Computed values

When N on C's site next to interstitial N in 4H-SiC in P63mc (4H polytype, charge 0, Cs symmetry, local vibrational mode: the 4th highest of 5, in a phonon gap) is calculated with r2SCAN meta-GGA, the proportion of the vibrational mode's kinetic energy carried by one atom of the defect's nitrogen pair is 0.15, the modal KE fraction on the other defect N is 0.14, the maximum kinetic energy distribution (KED) fraction among the 3 silicon atoms 1.71 Å from the defect's nitrogen is 0.12, the fraction of the mode's kinetic energy on a Si atom 1.69 Å from the defect's N atom is 0.12, the kinetic energy fraction of the mode localized on the 2nd largest contributor of the 3 Si neighbors at 1.71 Å from the defect N is 0.09 and the kinetic energy fraction of the mode localised on the 3rd largest contributor of the 3 Si neighbours at 1.71 Å from the defect N is 0.09. When Sn on Si's site next to interstitial N in diamond cubic Si in Fd-3m (charge 0, Cs symmetry, local vibrational mode: the 2nd highest of 3) is calculated with r2SCAN meta-GGA, the proportion of the vibrational mode's kinetic energy localised on the nitrogen of the defect is 0.73, the fraction of the mode's kinetic energy on a Si atom 1.73 Å from the defect's N atom is 0.17, the fraction of the mode's kinetic energy on a Si atom 1.76 Å from the defect's N atom is 0.08 and the displacement angle θ relative to ⟨111⟩ (defect N) is 26 deg. We ran r2SCAN meta-GGA on the complex formed by silicon-site phosphorus and the hydrogen interstitial in alpha-quartz SiO2 in P3221 (charge 0, C1 symmetry, local vibrational mode: the 5th highest of 6, mainly a stretch of O-P, in a phonon gap) and found that its fractional contribution of a nearby silicon atom to the kinetic energy of the mode (3rd highest of 3 such contributions) is 0.02. When the complex formed by hafnium-site titanium and the nitrogen interstitial in monoclinic HfO2 in P21/c (charge +1, C1 symmetry, local vibrational mode: the only one) is calculated with r2SCAN meta-GGA, the proportion of the vibrational mode's kinetic energy localised on the nitrogen of the defect is 0.53, the fraction of the mode's kinetic energy on one O atom 1.43 Å from the defect N atom is 0.29 and the fraction of the mode's kinetic energy on one O atom 1.47 Å from the defect N atom is 0.14. We ran r2SCAN meta-GGA on the complex formed by gallium-site silicon and the hydrogen interstitial in wurtzite GaN (charge 0, Cs symmetry, local vibrational mode: the 4th highest of 11) (remark: may lie within the host's longitudinal optical band) and found that its fraction of the mode's kinetic energy on an N atom 1.82 Å from the defect's Si (largest fraction among 3 such atoms) is 0.32, its proportion of the vibrational mode's kinetic energy localised on the silicon of the defect is 0.20, its proportion of the vibrational mode's kinetic energy carried by an N neighbour 1.82 Å away from the Si of the defect (2nd greatest share of 3 such neighbours) is 0.08, its mode kinetic energy fraction on N at 1.82 Å from the defect Si atom (3rd highest value among 3 such neighbors) is 0.04, its fractional contribution to the mode kinetic energy from a N atom in the neighbourhood of the defect is 0.03 and its vibration angle of the defect's Si atom with respect to the c-axis is 52 deg. When interstitial H next to interstitial O in InGaZnO4 in P2/m (Ga and Zn ordered in rows, charge +1, C1 symmetry, local vibrational mode: the 2nd highest of 4, a bend or wag of H across its bond to O) is calculated with r2SCAN meta-GGA, the proportion of the vibrational mode's kinetic energy localised on the hydrogen of the defect is 0.94 and the fraction of the mode's kinetic energy on one O atom 0.99 Å from the defect H atom is 0.03. We ran r2SCAN meta-GGA on the complex formed by silicon-site aluminum and a silicon antisite on the nitrogen site in β-Si3N4 in P63/m (charge +2, C1 symmetry, local vibrational mode: the 2nd highest of 3, mostly of atoms other than the defect's Al, in a phonon gap) and found that its fraction of the mode's kinetic energy on one N atom 2.06 Å from the defect Al atom is 0.34, its fractional contribution to the mode kinetic energy from a N atom in the neighbourhood of the defect is 0.26, its fractional contribution to the mode kinetic energy from a Si atom in the neighbourhood of the defect is 0.08 and its fraction of the mode's kinetic energy on one N atom 1.89 Å from the defect Al atom is 0.06. We ran r2SCAN meta-GGA on the complex formed by aluminum-site carbon and oxygen-site carbon in α-Al2O3 (charge -3, C1 symmetry, local vibrational mode: the only one, mainly a stretch of C-C) and found that its proportion of the vibrational mode's kinetic energy carried by one atom of the defect's carbon pair is 0.52, its modal KE fraction on the other defect C is 0.48 and its angle of the mode eigenvector to the crystallographic c axis at one of the defect's two carbon atoms is 52 deg.